{"formula": "CuInP2S6-type monolayer of CuAlP2Se6", "case": "lowest structure found in 1×2 supercell search, polar lattice, SG P21", "xc": "r²SCAN+rVV10", "remark": "not checked against measurements; only roughly relaxed, and may have returned to the polar or another known form", "energy relative to the polar form [meV per 10-atom cell]": -76, "magnitude of the electrostatic potential step across it [V]": 0.00, "thickness between its outer atomic planes [Å]": 3.62}
{"formula": "a CuInP2S6-type monolayer of CuInP2Se6", "case": "at +1% biaxial strain, in a form with the mobile ion in the middle plane, moved towards the other metal, on the polar form's lattice", "xc": "LDA", "remark": "not checked against measurements", "energy relative to the polar form [meV per 10-atom cell]": 68}
{"formula": "CuInP2S6-type monolayer of CuBiP2Se6", "case": "row-wise antipolar order (alternate rows of unit cells flipped), polar-phase lattice constants", "xc": "LDA", "remark": "not checked against measurements", "energy relative to the polar form [meV per 10-atom cell]": -78.3}